DFT results

* thortveitite-type Cd2As2O7 (C2/m), (110) surface, 11.1 Å film: DFT-PBE electron affinity 5.40 eV
* Al2NP (P3m1), (11-20) surface, 6.9 Å film: DFT (LDA) (remark: doubtful: it includes the strain energy of another functional's geometry) surface formation energy 0.59 J/m^2
* monoclinic BiSbSeTe₂ (Pm), iodine at the tellurium position (I_Te) (next to 1 Bi, 2 Sb and 3 Te), 12.5% I-doped: PBE+D3(BJ) lattice parameter a 7.430 Å, lattice parameter b 4.310 Å, c 10.10 Å, average bond length at the dopant site (6 nearest neighbors) 3.400 Å, per-atom volume change ΔV/V0 1.823 %
* tetragonal HfZrTiGeO₈ (I-4), neutral lithium interstitial (Liᵢ), 24-atom supercell: hybrid DFT (HSE06) (remark: doubtful: the run may have ended in a false, metastable or unconverged electronic or spin state) calculated widest band gap in the vicinity of the Fermi level 4.670 eV, calculated E_LUMO − E_HOMO 0.000 eV, total spin moment per cell 0.002 μB, max. atomic spin moment ms 0.001 μB
* orthorhombic ordered Na₀.₅Li₀.₅C (Imm2): HSE06@PBE calculated widest band gap in the vicinity of the Fermi level 4.686 eV, calculated E_LUMO − E_HOMO 4.686 eV
* monoclinic PdNi₃Si₄ (Pm), copper at the nickel position (Cu_Ni) (site 3 of 3), 1 out of 12: DFT-PBEsol energy of substitution 1.23 eV
* orthorhombic Co₂NiSi₆ (Immm): PET-OMat-S (machine-learned potential) atomic volume 12.9 Å³ per atom
* CaCdSn4Cu2O8 (I4mm): r2SCAN+D3(BJ) (remark: doubtful: the cell and its end members may not have kept one structure) formation energy referenced to the P4mm phases of CaSn₂CuO₄ and CdSn₂CuO₄ -0.202 meV/atom
* WZ aluminium arsenide(11-20) slab, 10.0 Å slab: RPBE (remark: doubtful: it includes the strain energy of another functional's geometry) surface formation energy 0.57 J/m^2
* zinc-blende manganese mononitride (F-43m), oxygen at the nitrogen position (O_N), 1 out of 16: DFT-PBEsol lattice parameter a 4.237 Å, average bond length at the dopant site (4 nearest neighbors) 1.949 Å, per-atom volume change ΔV/V0 2.211 %
* tetragonal IrRu₂NiGe₂(001) slab (P-4m2), 12.5 Å slab: MACE-MPA-0 (machine-learned potential) surface formation energy 1.56 J/m^2
* BAl2P2As (Imm2), (100) surface, 7.3 Å film: DFT-PBEsol calculated direct band gap 0.880 eV
* FeB-type manganese monoboride(001) slab, 4.1 Å slab: DFT (LDA) (remark: doubtful) work function φ 5.19 eV
* tetragonal Ba₂TiTaO₆ (P4/mmm): DFT-PBE lattice parameter a 4.073 Å, c 8.169 Å
* monoclinic ordered Hf₀.₅Ti₀.₅S₂ (Pc): DFT-PBE lowest zone-center optical phonon frequency (negative if imaginary) 75.12 cm⁻¹
* monoclinic ordered Pt₂Ge₀.₂₅Si₀.₇₅ (P2/m), neutral platinum vacancy defect (Vac_Pt) (next to 1 Ge, 6 Pt and 3 Si), 24-atom supercell, referenced to the pure elements: DFT-PBEsol energy of formation 1.69 eV
* Bi₂BrI₃Cl₂, atomically thin sheet: MS2 (remark: doubtful: it includes the strain energy of another functional's geometry) formation enthalpy -0.76 eV/atom
* anti-rutile dititanium nitride(001) slab, 6.1 Å slab: DFT-PBE DOS within ~0.2 eV of EF 1.074 states/eV per atom
* orthorhombic Ga₂Al₆SiN₇ (Fmm2), dopants on nearby sites: DFT-PBE (remark: doubtful: it includes the strain energy of another functional's geometry) defect–defect interaction energy (negative if attractive) -3.921 eV
* hcp elemental cadmium(0001) slab, 10.6 Å slab: DFT-PBEsol surface formation energy 0.36 J/m^2; vs measured: Cd (phase not stated): mean surface energy 0.67 J/m² (573 K)
* NaCl-type calcium monoselenide(001) slab, 5.9 Å slab: DFT-PBEsol valence band maximum below the vacuum level 4.93 eV
* monoclinic Li₃Al₂GaO₆(010) slab (C2/m), 8.5 Å slab: DFT-PBEsol calculated energy gap 3.43 eV
* rhombohedral ordered Sn₀.₁Si₀.₉ (R3m), aluminum at the tin position (Al_Sn), 1 out of 4: DFT-PBEsol (remark: doubtful: the moment doesn't fit the electron count, so bands are partly filled on this k-mesh) total spin moment per cell 0.555 μB, max. atomic spin moment ms 0.038 μB
* rhombohedral Sn₄SeSO₆ (R3m): DFT (r2SCAN) atomic volume 16.8 Å³ per atom